Computed values

We ran r²SCAN+rVV10 on thiophene adsorbed on bare α-MoO3(010) (coverage 0.77 per nm², intact) (remark: the gap nearly closes, so it's sensitive to the cell and method) and found that its closest nonbonded contact between adsorbate S and surface O is 3.11 Å.